Q: What does DFT-HSE06 give for H in an interstitial position in stannite InZn<sub>2</sub>CuSe<sub>4</sub>?
A: The (1+/1−) level relative to the valence band maximum is 1.26 eV and the (1+/1−) level's depth below the conduction band minimum is 0.18 eV.

Task: estimate the r2SCAN shifted to the HSE06 gap result for PdCl3 (space group C2/c).
Answer: refractive index at 589 nm 2.90